crystal	space group	case	theory	remark	H binding energy (one added atom) [eV]	change in cell volume induced by one extra hydrogen atom [Å^3]	M_tot(host cell + one H atom) − M_tot(host cell) [μ_B]
cubic Dy₆Ni₁₆Be₇	Fm3̄m	Hᵢ	DFT-r2SCAN	4f moments left out	1.30	-2.2	0.00